Computed values

Zr4PdGa (space group I422) was studied in r2SCAN, where its width of hyperbolic range equals 0.00 eV and its mean interband ε2 from 800 to 2500 nm equals 57.
Within r²SCAN+rVV10, GeIrS4 (space group C2/m) is found to have a width of hyperbolic range of 0.00 eV and a mean interband ε2 from 800 to 2500 nm of 7.2.
MgInGa14 (space group Amm2) was studied in r2SCAN, where its width of hyperbolic range equals 0.00 eV and its mean interband ε2 from 800 to 2500 nm equals 108.
Within r2SCAN, PtAuZn2 (space group Cmmm) is found to have a width of hyperbolic range of 0.00 eV and a mean interband ε2 from 800 to 2500 nm of 33.